compound; symmetry; case; method; result
V₅O₆; C2/m, No. 12; -; r²SCAN+U; calculated band gap 0.7 eV
solid hydrogen peroxide (H₂O₂); P4₁2₁2, No. 92; compare: mixture; LDA against the same mixture; LDA energy relative to the mixture of competing phases 235 meV per atom
Be₃Co₄Si; I4/mmm, No. 139; -; r2SCAN meta-GGA; magnetic moment per atom 0.0 μB/atom
CeLu2Sc2Al5; R-3m; -; r2SCAN meta-GGA; magnetic moment per atom 0.0 μB/atom